compound & symmetry & system & theory & remark & result \\
\hline
orthorhombic Cd$_{3}$MgTe$_{4}$ & Amm2 & zinc substitutional on cadmium (Zn$_\text{Cd}$) (site 1 of 2), 1 out of 12 & DFT-PBEsol & - & energy of substitution 0.02 eV \\
CuNiAl12 & R-3 & - & PET-OMat-S (machine-learned potential) & - & B$_{0}$ 91 GPa \\
tetragonal BiGa$_{2}$P & I-42d & neutral phosphorus-on-bismuth antisite (P$_\text{Bi}$), 32-atom supercell, referenced to the pure elements & DFT (LDA) & doubtful: it includes the strain energy of another functional's geometry & defect formation enthalpy ΔH$_{f}$ -0.19 eV \\
tetragonal Ni$_{2}$Si$_{2}$Sr & I4/mmm & neutral silicon-on-nickel antisite (Si$_\text{Ni}$), supercell size: 25 atoms & DFT-PBEsol & - & electronic density of states near the Fermi level (within about 0.4 eV) 0.566 states/eV per atom \\
tetragonal zirconium germanate & I4$_{1}$/a & copper substitutional on germanium (Cu$_\text{Ge}$), 1 out of 4 & DFT-PBEsol & - & theoretical largest gap near E$_{F}$ 3.136 eV; theoretical ε(lowest unoccupied) − ε(highest occupied) 0.174 eV \\
tetragonal Al$_{3}$Zr$_{2}$(110) surface & P4/m & 4.7 Å thick layer & DFT-PBEsol & - & surface energy γ 2.16 J/m^2 \\
trigonal AsAu$_{2}$Ca$_{2}$Sb & P3m1 & - & DFT-PBEsol & - & cell volume per atom 22.8 Å³ per atom \\
monoclinic Ag$_{3}$Al$_{5}$ & P2/m & neutral vacant aluminum site (Va$_\text{Al}$) (next to 3 Ag and 9 Al), supercell size: 32 atoms & DFT-HSE06 & - & electronic density of states near the Fermi level (within about 0.4 eV) 0.280 states/eV per atom \\
trigonal CoRh(10-10) surface & P-3m1 & 11.3 Å thick layer & PET-OMat-S (machine-learned potential) & - & surface energy γ 2.19 J/m^2 \\
orthorhombic Cd$_{4}$SSe$_{3}$ & Pmn2$_{1}$ & tellurium substitutional on selenium (Te$_\text{Se}$) (site 1 of 2), 1 out of 12 & DFT-r2SCAN & - & energy of substitution 0.49 eV \\
CrRu5Si4 & P4/mmm & neutral Ru vacancy (site 2 of 3), 40-atom cell & r2SCAN+rVV10 & not the ground state & electronic density of states near the Fermi level (within about 0.4 eV) 0.372 states/eV per atom; spin polarization near E$_{F}$ 47.69 %; net spin magnetisation per cell 10.96 μB; max. atomic spin moment m$_{s}$ 2.878 μB \\
trigonal PtRh$_{2}$(0001) surface & P-3m1 & 19.9 Å thick layer & HSE03+SOC & - & theoretical E$_{gap}$ 0.00 eV \\